DFT results

With r²SCAN, we obtain for CuBeSeTe (Cc, monoclinic) a mean distance from Be to its 4 nearest neighbours of 2.341 Å and a mean distance from Cu to its 4 nearest neighbours of 2.461 Å.